We ran r2SCAN+rVV10 on the (110) In6PdSn2 surface (C2) and found that its surface energy σ is 0.62 J/m2.
We ran r²SCAN on CFe3V3 (Fd-3m) and found that its crystal density is 6.90 g/cm³, its energy above the lowest-energy combination of other phases is 98 meV atom⁻¹, its cohesive energy per atom is 5.30 eV/atom and its DOS at the Fermi level is 0.72 per eV per atom.